First-principles data

ScCu4Sn (space group F-43m), neutral Sc vacancy, Sc-rich
functional: r²SCAN
ΔEf: 0.53 eV

orthorhombic Ag2GeSSe2 (space group Cmc21), neutral Ag vacancy (V_Ag), at the Ag-rich extreme
functional: r2SCAN+rVV10
ΔEf: 0.47 eV